According to LDA, a (11-20) film of SrMgZn2Ge2 (about 9 Å thick (on the ordered crystal's own axes), with Ag for the outermost Zn) has an E_vac − E_F of 3.9 eV.